First-principles data

formula  system  method  remark  ¹⁷O NMR quadrupolar coupling parameter C_Q [MHz]
amorphous InGaZnO₄ generated with a cooling rate of 3 K/ps  O atom (bonded to 1 In, 2 Ga and 1 Zn; 2.91 Å from the defect) at an O vacancy (charge 0; the missing O was bonded to 2 In, 1 Ga and 1 Zn; nearest metals Ga at 1.5 Å, Zn at 1.8 Å, In at 2.0 Å, In at 2.5 Å and Zn at 3.3 Å)  HSE06 on r²SCAN geometries  such values missed their lab check; a learned potential made the glass  3.25